LiYCu4 (space group F-43m, No. 216) by PBEsol => bulk modulus K 98 GPa
Mg2Zr2Hg (space group I4/mmm, No. 139) by HSE06 => bulk modulus K 70 GPa
NaPt2Te3 (space group R-3m) by PET-OMAD-S+D3(BJ) (machine-learned potential) (remark: doubtful: it relaxed to a cell whose proportions differ from the given one's by over 8%) => bulk modulus K 50 GPa
K2AuCuSe2 (space group C2/m, No. 12) by PBEsol => bulk modulus K 18 GPa
HfTaNb7 (space group Cm, No. 8) by PBEsol => bulk modulus K 173 GPa
HgIn2Se2Te2 (space group C2, No. 5) by PET-OMat-S (machine-learned potential) => bulk modulus K 23 GPa
PdNi2Ga (space group P4/mmm, No. 123) by MACE-MPA-0 (machine-learned potential) => bulk modulus K 164 GPa
Ba2P (space group Fm-3m, No. 225) by LDA => bulk modulus K 35 GPa
Cr3Si-type Mo3Sn by PBEsol => bulk modulus K 236 GPa
FrCsBr2Cl2 (space group P-1, No. 2) by r2SCAN => bulk modulus K 9 GPa
NbWS4 (space group Amm2) by GFN1-xTB (tight binding) (remark: doubtful: it relaxed to a cell whose proportions differ from the given one's by over 8%) => bulk modulus K 58 GPa
thortveitite (Sc2Si2O7) (space group C2/m, No. 12) by PBEsol => bulk modulus K 167 GPa